Calculated properties

gaseous PtCl2(PMe3)⁺ (doublet, cation of: dichloro(trimethylphosphine)platinum) was studied in ωB97X-D3(BJ), where its shortest Pt–Cl bond length (central atom to ligand) equals 2.185 Å, its longest Pt(center)–Cl(ligand) distance equals 2.196 Å, its Pt–P separation equals 2.220 Å, its Cl–Pt–Cl interatomic angle equals 171 degrees, its Cl-Pt-P bond angle (min.) equals 91 degrees and its largest chlorine–platinum–phosphorus bond angle equals 98 degrees.